Computed values

- a bilayer of α-In2Se3 (fourfold side down) on α-In2Se3 (fourfold side up) in AcBbA AbBcA stacking, under a vertical pressure of 8 GPa, sites lettered from the bottom, anions in capitals: r2SCAN+rVV10 (remark: not checked against measurements; a layer's own planes slip at some shifts, so it may keep its form only by symmetry; the stacking is a saddle in r2SCAN+rVV10 once the layers' own planes may shear) energy (enthalpy) relative to AcBbA BcCaB stacking 617.93 meV per unit cell, d_int (distance between the layers' facing atomic planes) 3.213 Å